DFT results

Ti4IrNi3 (R-3m) by DFT (r2SCAN) => calculated energy band gap 0.00 eV
rhombohedral AuCa2P (R3m, #160) by DFT (r2SCAN) => calculated energy band gap 0.53 eV